At the DFT-r2SCAN level, ScCdNi4 (space group No. 216) shows a wavenumber of the lowest-lying optical phonon at the Brillouin zone centre (negative if imaginary) of 137.6 cm^-1. According to r2SCAN+rVV10, Sc3BiSeTe5 (space group No. 8) (+1% biaxial strain in the (100) plane) has a wavenumber of the lowest-lying optical phonon at the Brillouin zone centre (negative if imaginary) of 44.20 cm^-1. At the DFT-PBEsol level, AuSnSb (space group No. 156) (at 3 GPa) shows a wavenumber of the lowest-lying optical phonon at the Brillouin zone centre (negative if imaginary) of 104.4 cm^-1. According to PET-OMAD-S (machine-learned potential), PbSi5 (space group No. 12) (-1.2% biaxial strain in the (001) plane) has a wavenumber of the lowest-lying optical phonon at the Brillouin zone centre (negative if imaginary) of 39.96 cm^-1. At the DFT-r2SCAN level, Mg2LaCdP3 (space group P63/mmc) shows a wavenumber of the lowest-lying optical phonon at the Brillouin zone centre (negative if imaginary) of 14.20 cm^-1. According to MACE-MPA-0 (machine-learned potential), Ti3Cu4Ge2 (space group No. 189) has a wavenumber of the lowest-lying optical phonon at the Brillouin zone centre (negative if imaginary) of 90.88 cm^-1. According to DFT-HSE06, L10 FePt (space group P4/mmm) has a wavenumber of the lowest-lying optical phonon at the Brillouin zone centre (negative if imaginary) of 163.4 cm^-1. According to DFT-PBEsol, BaSr2TiSn2O9 (space group No. 156) has a wavenumber of the lowest-lying optical phonon at the Brillouin zone centre (negative if imaginary) of -105.2 cm^-1. According to GFN1-xTB (tight binding), CV2 (space group No. 164) (-1.2% uniaxial strain along [11-20]) has a wavenumber of the lowest-lying optical phonon at the Brillouin zone centre (negative if imaginary) of 147.9 cm^-1. According to DFT-PBEsol, orthorhombic Ag3Sn (+0.75% uniaxial strain along [010]) has a wavenumber of the lowest-lying optical phonon at the Brillouin zone centre (negative if imaginary) of 66.31 cm^-1. At the PET-OMAD-S (machine-learned potential) level, RbMgSbI6 (space group No. 149) (at 4 GPa) shows a wavenumber of the lowest-lying optical phonon at the Brillouin zone centre (negative if imaginary) of -29.40 cm^-1. According to PET-OMat-S (machine-learned potential), LiO (space group No. 136) (-1.6% uniaxial strain along [100]) has a wavenumber of the lowest-lying optical phonon at the Brillouin zone centre (negative if imaginary) of 160.1 cm^-1.